DFT results

Compound  Symmetry  Case  Functional  Maximum power factor divided by relaxation time at 300 K [×10¹⁰ W/(m K² s)]  Maximum power factor divided by relaxation time at 600 K [×10¹⁰ W/(m K² s)]  Maximum power factor divided by relaxation time at 900 K [×10¹⁰ W/(m K² s)]
cubic Y₂Zr₂O₇  Fd3̄m  valence-band holes  r2SCAN + spin-orbit coupling  43  59  59